DFT results

PET-OMat-S (machine-learned potential) predicts that TiNbCu$_{3}$ (I4mm, #107) has a formation energy of 0.02 eV/atom.
DFT-PBEsol predicts that PbSiC$_{2}$ (R3m, #160) has a formation energy of 0.81 eV/atom.